Sc3Tl2InTe6 (space group C2/m) / HISS / computed band-gap energy: 0.63 eV